First-principles data

Compound; Symmetry; System; Method; AMSET-calculated n-type mobility at 300 K along the axis with the second-highest mobility [cm²/(V s)]; Fraction of electron scattering due to polar phonons in the pure crystal at 300 K [%]; Polar optical phonon scattering rate of electrons in the pure crystal at 300 K [per ps]; Electron mobility at n = 10¹⁹ cm⁻³ and 300 K (AMSET) [cm²/(V s)]; Electrical conductivity at an electron concentration of 10¹⁹ cm⁻³ and 300 K (AMSET) [S/cm]; AMSET power factor at 300 K and optimal electron doping along the most favourable axis [μW/(cm K²)]
TiFeIrAl; F-43m; temperature: 300, carriers: electrons, doping: 19; r2SCAN; 116; 77; 12.2; 78; 125; 88.1